Simulation summary

Na3NbO4 (sodium orthoniobate) [I-43m] | HSE06 hybrid DFT | theoretical smallest valence-to-conduction band separation at the same k-point 5.75 eV